Simulation summary

VRh2Ga (#123) by DFT (r2SCAN) => density of states within about 0.2 eV of the Fermi level 0.625 states/eV per atom, mean Fermi velocity 4.692 10⁵ m/s, Drude plasma energy (mean over directions) 5.721 eV, Drude plasma energy (in the basal plane) 5.443 eV, Drude plasma energy (along c) 6.240 eV, resistivity times mean free path, ρλ (mean over directions) 8.323 10⁻¹⁶ Ω m²
Mn3CdN (Pm-3m), on the lattice of Mn3ZnN by DFT (LDA) => density of states within about 0.2 eV of the Fermi level 1.040 states/eV per atom, spin polarisation near the Fermi level -3.51 %, largest spin moment on one atom 0.961 μB
Nb5In (#123), +3.6% biaxial strain in the (001) plane, other dimensions held by r2SCAN+D3(BJ)-ATM => density of states within about 0.2 eV of the Fermi level 0.789 states/eV per atom, energy relative to the unstrained cell 52.77 meV/atom, mean in-plane stress, positive in tension 11.70 GPa
ordered Sn0.375Si0.125Ge0.5 (#8), -1.5% uniaxial strain along [001] by DFT (PBEsol) => density of states within about 0.2 eV of the Fermi level 0.120 states/eV per atom, energy relative to the unstrained cell 1.436 meV/atom, uniaxial stress, positive in tension -1.106 GPa
Cu2Zn3 (#166) by DFT (LDA) => density of states within about 0.2 eV of the Fermi level 0.206 states/eV per atom
Zn2PS4 (I-42m), on the lattice of Cu2PS4 by DFT (PBEsol) => density of states within about 0.2 eV of the Fermi level 0.399 states/eV per atom
AgAl7 (#10) by SG4 => density of states within about 0.2 eV of the Fermi level 0.388 states/eV per atom
HfRu2In (#123) by PBEsol+SOC => density of states within about 0.2 eV of the Fermi level 0.620 states/eV per atom
WCrSi2C4 (#156) by DFT (r2SCAN) => density of states within about 0.2 eV of the Fermi level 0.220 states/eV per atom, spin polarisation near the Fermi level 62.13 %, largest spin moment on one atom 2.077 μB
CaLuS2 (#123) by DFT (r2SCAN) => density of states within about 0.2 eV of the Fermi level 0.267 states/eV per atom, mean Fermi velocity 8.416 10⁵ m/s, shear modulus (Hill average) 56.91 GPa, Young's modulus (Hill average) 139.8 GPa, elastic constant C11 151.2 GPa, elastic constant C12 80.26 GPa
HfSb2 (#129), +2.25% shear strain between [110] and [001] by r2SCAN+rVV10+SOC => density of states within about 0.2 eV of the Fermi level 0.333 states/eV per atom, energy relative to the unstrained cell 1.086 meV/atom, shear stress 0.635 GPa
Ti6O (#162) by hybrid DFT (HSE06) => density of states within about 0.2 eV of the Fermi level 0.460 states/eV per atom
WH (P63/mmc), -4.5% biaxial strain in the (0001) plane by DFT (r2SCAN) => density of states within about 0.2 eV of the Fermi level 0.405 states/eV per atom, mean Fermi velocity 5.112 10⁵ m/s, energy relative to the unstrained cell 72.67 meV/atom, mean in-plane stress, positive in tension -31.57 GPa
LaTiBN (#129), on the lattice of LaRuBN by DFT (PBEsol) => density of states within about 0.2 eV of the Fermi level 0.960 states/eV per atom
B11 TiAg (#129), +3.6% shear strain between [100] and [001] by DFT (PBEsol) => density of states within about 0.2 eV of the Fermi level 0.468 states/eV per atom, mean Fermi velocity 3.797 10⁵ m/s, energy relative to the unstrained cell 4.472 meV/atom, shear stress 2.394 GPa
VP4 (C2/c), -2.4% biaxial strain in the (100) plane, other dimensions held by hybrid DFT (HSE06) => density of states within about 0.2 eV of the Fermi level 0.288 states/eV per atom, energy relative to the unstrained cell 16.85 meV/atom, mean in-plane stress, positive in tension -7.822 GPa